First-principles data

tetragonal P42/nmc HfO2 with Ce substituting 6.25% of the cations, in-plane lattice fixed to the polar phase's (001) plane at -2% biaxial strain, most stable orientation of this phase, one Hf30Ce2O64 special quasirandom structure
functional: r2SCAN+rVV10
effective coordination number of Ce: 7.5
average bond length of Ce: 2.287 Å
effective coordination number of Hf: 6.6
average bond length of Hf: 2.134 Å
effective coordination number of O: 3.3
average bond length of O: 2.143 Å